tetragonal Nb$_{5}$Mo$_{3}$ (P4/mmm, #123) by r2SCAN (remark: without LO-TO splitting) -> highest optical phonon frequency at Γ 250 cm-1
Ba3NF3 (P21/m) by r2SCAN (remark: without LO-TO splitting) -> highest optical phonon frequency at Γ 379 cm-1